Simulation summary

Compound & Space group & Functional & Result \\
\hline
Ca4ScIn5 & P4/mmm & DFT (r2SCAN) & formation energy from the elements -0.56 eV per atom \\
Ba3Mn2IrO9 & R-3m & r2SCAN+U & energy separation to the next valence band of the same spin 0.00 eV \\
Na4PrPu3S8 & R-3m & DFT (r2SCAN) & ab-plane effective electron mass 5.9 m_0 \\
C2H6Cl4STe & No. 14 & r2SCAN+rVV10 & energy above the convex hull 0.0 meV per atom; atomization energy per atom 3.30 eV per atom; density ρ 2.42 g/cm^3; formation energy E_f calculated with spin–orbit coupling (SOC) -0.425 eV per atom \\
LaIrPdSn2 & P4/nmm & DFT (r2SCAN) & intensity reflection coefficient at 450 nm 40 %; intensity reflection coefficient at 550 nm 43 %; intensity reflection coefficient at 633 nm 49 %; intensity reflection coefficient at 650 nm 52 % \\
Y3Mn4Ge4 & No. 71 & DFT (r2SCAN) & calculated Eg 0.00 eV \\
C36H28CuN2O2 & No. 2 & r2SCAN+rVV10 & magnetic polarization J 0.018 T \\
HfZr2Pt & No. 123 & DFT (r2SCAN) & Fermi-level density of states g(EF) in the presence of SOC 0.89 per eV per atom; cohesive energy Ec including the spin-orbit interaction 6.13 eV per atom \\
Y2MgAu3Ga4 & P-4m2 & DFT (r2SCAN) & reflection dip wavelength λ_dip 410 nm; dip reflectance 47 % \\
Ca2Co3O8 & No. 186 & r2SCAN+U & TC 21 K; magnetic ordering temperature in the mean-field approximation 91 K; Curie-Weiss temperature θCW 91 K; width of the magnon spectrum 75 meV; spin-wave stiffness constant D 19 meV Å²; exchange stiffness 0.15 pJ/m \\
Ca6In5Ga & No. 65 & DFT (r2SCAN) & plasma frequency ωp 5.89 eV; vF,rms 9.29 ×10⁵ m/s; λ × ρ0 13.6 ×10⁻¹⁶ Ω m²; minimum plasma frequency 5.58 eV; maximum plasma frequency 6.05 eV; ρλ along the most favorable axis 12.9 ×10⁻¹⁶ Ω m² \\
Ca2MgTeO6 & No. 12 & DFT (r2SCAN) & bulk-to-shear modulus ratio 1.90; P-wave velocity VP 7.13 km/s; shear sound velocity 3.97 km/s; average sound velocity 4.42 km/s; Debye temperature TD 580 K; glass limit of κ_lat 1.6 W/(m K) \\
NaMgNiIO6 & No. 149 & DFT (r2SCAN) & magnetization M 0.00 Bohr magnetons per atom \\
Cs2Sc2HfTe6 & C2/m & r2SCAN+rVV10 & Te 5p electron count per atom (filled states) 4.7; mean energy of the filled tellurium 5p states measured from the valence band edge -2.33 eV \\
V7(PO4)6 & No. 2 & r2SCAN+U shifted to the HSE06 gap & index of refraction at 4° to the b-axis for a wavelength of 589 nm 1.15; refractive index at 589 nm in a direction 11° from the a axis 1.56; refractive index approximately perpendicular to (001) at a wavelength of 589 nm 1.74 \\
Sc2PTe & No. 194 & DFT (r2SCAN) & real part of the dielectric function at 633 nm 7.9; imaginary part of the dielectric constant at a wavelength of 633 nm 14 \\
V3Mn2Al & No. 99 & DFT (r2SCAN) & (ρλ)_max (worst transport axis) 55.4 ×10⁻¹⁶ Ω m²; degree of transport spin polarisation -20 % \\
Cr2CoRh & No. 139 & DFT (r2SCAN) & intensity reflection coefficient at 450 nm 60 %; intensity reflection coefficient at 550 nm 58 %; intensity reflection coefficient at 633 nm 57 %; intensity reflection coefficient at 650 nm 57 % \\
RbSc2Cl6 & C2/m & r2SCAN+rVV10 & atomic volume 29.6 Å³/atom \\
C17H18ClNO & No. 2 & r2SCAN+SOC & valence-band spin splitting 0.00 meV; valence-band spin-splitting coefficient α 0.00 eV Å; spin-splitting energy ΔE (CB) 0.00 meV; k-linear conduction-band spin-splitting coefficient 0.00 eV Å \\
C12H24MnN10O8 & No. 2 & r2SCAN+rVV10 & average QTAIM charge of Mn 1.58 e; average QTAIM charge of C 0.36 e; average QTAIM charge of O -1.29 e; average QTAIM charge of N -0.64 e; average QTAIM charge of H 0.45 e \\
NaAmS2 & No. 166 & DFT (r2SCAN) & imaginary part of the dielectric constant due to interband transitions at 0.5 eV 4.0; imaginary part of the dielectric constant due to interband transitions at 0.75 eV 5.6; imaginary part of the dielectric constant due to interband transitions at 1 eV 1.1; imaginary part of the dielectric constant due to interband transitions at 1.25 eV 0.78; imaginary part of the dielectric constant due to interband transitions at 1.5 eV 0.21; imaginary part of the dielectric constant due to interband transitions at 2 eV 1.2 \\
K3BN2 & No. 167 & r2SCAN+SOC & valence-band spin splitting 0.00 meV; valence-band spin-splitting coefficient α 0.00 eV Å; spin-splitting energy ΔE (CB) 0.00 meV; k-linear conduction-band spin-splitting coefficient 0.00 eV Å \\
tetragonal double perovskite Sr2ZnWO6 & - & DFT (r2SCAN) & electron effective mass mn* (density of states) 3.9 m_0; conduction-band effective DOS at 300 K 2e+20 per cm³; spacing of the two lowest CBs 0.41 eV; hole effective mass mp* 1.1 m_0; effective hole mass for density of states calculations 6.1 m_0; valence band effective density of states Nv at 300 K 3.8e+20 per cm³ \\